DFT results

O3 W1 Zn1 [No. 167] by MACE-MPA-0 (machine-learned potential) (remark: doubtful: it relaxed to a cell whose proportions differ from the given one's by over 8%; without LO-TO splitting) => top optical phonon 499 cm⁻¹
Al3 Ca2 Eu1 Si3 [No. 194] by PBE+U => largest spin moment on one atom 6.720 μB
PbTe [P63/mmc], -1.5% biaxial strain in the (0001) plane by PBE => strain normal to the (0001) plane 1.323 %
smithsonite (ZnCO3) [R-3c] by r2SCAN+D3(BJ)-ATM => lowest optical phonon at the zone centre (negative if imaginary) 154.9 cm⁻¹, mean electronic relative permittivity 3.240, long-wavelength refractive index (mean over directions) 1.800, birefringence (extraordinary less ordinary index) -0.226 [experiment: refractive index 1.7, size of the birefringence 0.228 (smithsonite, at 589 nm)]